{"compound": "second intermediate in the aqueous cleavage of the Hf-O bond of Hf(OH)3-OHf(OH)3 (a cluster model of HfO2) by oxalic acid", "system": "3 further explicit waters, etchant at 1 mol/L, a path on which the metal first binds the new group; at this point: with the bond whole and a new group other than water on the metal", "method": "ωB97M-V/SMD//B3LYP-D4", "Wiberg bond index of the Hf–O bond to the leaving group": 0.43, "intrinsic atomic orbital partial charge on the central hafnium atom [e]": 1.73, "IAO partial charge of the leaving oxygen atom [e]": -0.80}
{"compound": "InGaZnO4 (IGZO)", "space_group": "P2/m", "system": "F-N pair (FO–NO), Ga and Zn ordered in rows, charge +1, spin 1/2, on the O site with 2 Ga and 2 Zn at a mean 2.03 Å and the O site with 3 In and 1 Zn at a mean 2.12 Å, about Cs symmetry", "method": "PBEsol on HSE06 geometries", "total spin-up minus spin-down population of the F atoms [electrons]": 0.01, "total spin-up minus spin-down population of the Ga atoms [electrons]": -0.01, "total spin-up minus spin-down population of the In atoms [electrons]": 0.00, "total spin-up minus spin-down population of the N atoms [electrons]": 0.76, "total spin-up minus spin-down population of the O atoms [electrons]": 0.20, "total spin-up minus spin-down population of the Zn atoms [electrons]": 0.04}
{"compound": "gas-phase dissociative electron attachment e⁻ + In(iPr)2 → In(iPr)⁻ + iPr", "method": "r2SCAN-D4//ωB97X-D3(BJ)", "remark": "not checked against measurements", "thermochemical reaction threshold ΔE(0 K) [eV]": 0.30}
{"compound": "NH3/α-cristobalite SiO2(101), single-silanol density 4.9 nm⁻²", "system": "non-dissociative adsorption, θ = 0.61 nm⁻²", "method": "CCSD(T)-corrected RPA+rSE//r2SCAN+rVV10", "remark": "this method missed its lab check", "adsorption energy, defined as E(adsorbate/surface) − E(surface) − E(free adsorbate) [eV]": -0.65}
{"compound": "ZnSe (zinc selenide)", "system": "Fe interstitial defect (Fe_i)", "method": "DD-RSH-CAM", "remark": "a lower state may be missing; a further charge may be stable; this method missed its lab check", "most positive thermodynamically stable charge state [e]": 2, "lowest thermodynamically stable charge state [e]": 0.00}
{"compound": "gas-phase reaction SbI3 + HF → SbFI2 + HI", "method": "PBE0-D3(BJ)", "magnitude of the imaginary frequency at the transition state [cm^-1]": 496, "TS F-H bond distance (cleaving bond) [Å]": 1.172, "TS Sb-I bond distance (cleaving bond) [Å]": 3.270, "forming I-H bond length in the transition state [Å]": 1.872, "forming Sb-F bond length in the transition state [Å]": 2.105}
{"compound": "amorphous In-Ga-Zn oxide (In:Ga:Zn = 5:1:3)", "system": "O atom (bonded to 2 In and 2 Zn at 2.02 to 2.13 Å), defect-free, quenched sample 3", "method": "HSE06 on r2SCAN geometries", "remark": "such values missed their lab check; a learned potential made the glass", "C_Q(¹⁷O) [MHz]": -2.74}
{"compound": "gaseous SiH2(OEt)2", "system": "name: diethoxysilane", "method": "binary-encounter-Bethe (BEB) theory on Hartree-Fock orbitals with an ωB97M-V threshold", "remark": "not checked against measurements", "Maxwellian EII rate coefficient at kT_e = 2 eV [m³/s]": 1.8e-16, "Maxwellian EII rate coefficient at kT_e = 3 eV [m³/s]": 1.9e-15, "Maxwellian EII rate coefficient at kT_e = 5 eV [m³/s]": 1.6e-14, "Maxwellian EII rate coefficient at kT_e = 10 eV [m³/s]": 9.7e-14}